Calculated properties

Crystal  Case  Theory  TS bond length of the new As-Ga bond [Å]  TS bond length of the new H-P bond [Å]  Saddle-point distance R(As···H) of the bond broken in the reaction [Å]  Lower limit on ν_i of the TS imaginary mode [cm-1]
clean GaP(110)  reaction AsH3(g) → AsH2* + H* (dissociative adsorption; AsH2 goes to the Ga atom and H to the P atom) at two bonded surface atoms (bare Ga and bare P), 1.25 nm² cell  r2SCAN+rVV10  2.48  1.74  1.82  899